Calculations on hexagonal NiO3Sr with HISS yield an electron effective mass m* of 1.27 m_e.
With PBEsol, we obtain for the Hf-Zn-Ga compound HfZnGa2 (space group P4/mmm) a volume per atom of 16 A^3/atom.
With PBEsol, we obtain for AlGa3Sn4O14 (space group P1) (on the lattice of AlGa3Ge4O14) (remark: doubtful: a control may not isolate what it is meant to, or may not be quite as described) an electron effective mass m* of 0.25 m_e.
With BLYP, we obtain for Ca3PBrCl2 (space group P4/mmm) an elastic constant C33 of 84.73 GPa, an elastic constant C44 of 20.12 GPa, a Poisson's ratio (Voigt–Reuss–Hill average) of 0.226, a longitudinal sound velocity v_l (polycrystalline) of 5.228 km/s, an isotropic aggregate V_S of 3.111 km/s and a Debye temperature (elastic) of 334.3 K.